Computed values

r2SCAN+rVV10 run on SrYS2 (P4/nmm) finished: γ (most stable face and termination) = 0.55 J/m^2, work function ϕ of the energetically favoured termination of the easiest-to-form crystal face = 1.43 eV
r2SCAN run on trigonal CsHf12B27 (P-3m1) finished: γ (most stable face and termination) = 0.02 J/m^2, work function ϕ of the energetically favoured termination of the easiest-to-form crystal face = 1.31 eV
r2SCAN run on orthorhombic BaLaY4O8 (Pmn21) finished: γ (most stable face and termination) = 0.58 J/m^2, work function ϕ of the energetically favoured termination of the easiest-to-form crystal face = 1.86 eV
r2SCAN run on tetragonal Ba2Nb4O7 (I4/mmm) finished: γ (most stable face and termination) = 0.61 J/m^2, work function ϕ of the energetically favoured termination of the easiest-to-form crystal face = 1.06 eV
r2SCAN run on orthorhombic CaMgAl (Imma) finished: γ (most stable face and termination) = 0.66 J/m^2, work function ϕ of the energetically favoured termination of the easiest-to-form crystal face = 3.01 eV, Al fraction of the lowest-energy surface in top view = 20 %
r2SCAN run on orthorhombic Sr2NiPdB2N2 (Pccm) finished: γ (most stable face and termination) = 0.59 J/m^2, work function ϕ of the energetically favoured termination of the easiest-to-form crystal face = 1.32 eV
r2SCAN run on Cu8Al (P-31m), element: Al finished: γ (most stable face and termination) = 1.02 J/m^2, work function ϕ of the energetically favoured termination of the easiest-to-form crystal face = 4.78 eV, Al fraction of the lowest-energy surface in top view = 34 %
r2SCAN run on cubic Ac2AsSe (Fd-3m) finished: γ (most stable face and termination) = 0.60 J/m^2, work function ϕ of the energetically favoured termination of the easiest-to-form crystal face = 2.21 eV
r2SCAN run on tetragonal CsCu5AuP2 (P4/mmm) finished: γ (most stable face and termination) = 0.32 J/m^2
r2SCAN run on tetragonal SrSc5Ru4 (P4/nmm) finished: γ (most stable face and termination) = 0.35 J/m^2, work function ϕ of the energetically favoured termination of the easiest-to-form crystal face = 2.48 eV
r2SCAN run on tetragonal Ba10Th5Ta8W2N30 (I4/m) finished: γ (most stable face and termination) = 0.42 J/m^2
r2SCAN run on orthorhombic Y5IrSn3 (Pnma), element: Ir finished: γ (most stable face and termination) = 1.04 J/m^2, work function ϕ of the energetically favoured termination of the easiest-to-form crystal face = 4.71 eV, Ir fraction of the lowest-energy surface in top view = 13 %
r2SCAN run on L12 scandium trialuminide finished: γ (most stable face and termination) = 1.35 J/m^2, work function ϕ of the energetically favoured termination of the easiest-to-form crystal face = 4.39 eV
r2SCAN run on Cs2Zr9Ru12Al5As2 (P-4m2) finished: γ (most stable face and termination) = 0.03 J/m^2, work function ϕ of the energetically favoured termination of the easiest-to-form crystal face = 1.60 eV
r2SCAN run on cubic LaBe12Si (Fm-3c), element: Si finished: γ (most stable face and termination) = 1.28 J/m^2, work function ϕ of the energetically favoured termination of the easiest-to-form crystal face = 4.24 eV, Si fraction of the lowest-energy surface in top view = 53 %
r2SCAN run on orthorhombic Ti10Si3B17 (Imma) finished: γ (most stable face and termination) = 0.81 J/m^2, work function ϕ of the energetically favoured termination of the easiest-to-form crystal face = 4.73 eV, Si fraction of the lowest-energy surface in top view = 92 %
r2SCAN run on monoclinic TlTa6S4 (P21/c) finished: γ (most stable face and termination) = 0.16 J/m^2
r2SCAN run on tetragonal Al8Si (I4/mmm) finished: γ (most stable face and termination) = 0.89 J/m^2, work function ϕ of the energetically favoured termination of the easiest-to-form crystal face = 4.15 eV
r2SCAN+rVV10 run on tetragonal RbZr2OTe2 (P4/mmm) finished: γ (most stable face and termination) = 0.34 J/m^2, work function ϕ of the energetically favoured termination of the easiest-to-form crystal face = 1.13 eV
r2SCAN run on AcRu2Ge2 (I4/mmm) finished: γ (most stable face and termination) = 0.83 J/m^2, work function ϕ of the energetically favoured termination of the easiest-to-form crystal face = 2.17 eV
r2SCAN run on orthorhombic CoGaAl2 (Cmcm) finished: γ (most stable face and termination) = 1.02 J/m^2, work function ϕ of the energetically favoured termination of the easiest-to-form crystal face = 4.64 eV, Al fraction of the lowest-energy surface in top view = 1 %
r2SCAN+rVV10 run on monoclinic CuGa3O5 (P21/m) finished: γ (most stable face and termination) = 0.88 J/m^2
r2SCAN run on orthorhombic YNbC2 (Pnma) finished: γ (most stable face and termination) = 0.95 J/m^2
r2SCAN run on tetragonal GaTi8N4 (I4/m) finished: γ (most stable face and termination) = 1.95 J/m^2, work function ϕ of the energetically favoured termination of the easiest-to-form crystal face = 3.74 eV